We ran WC on cubic Ni5Ta in F-43m, #216 and found that its near-Fermi-level density of states (DOS, window half-width ≈ 0.4 eV) is 0.912 states/eV per atom.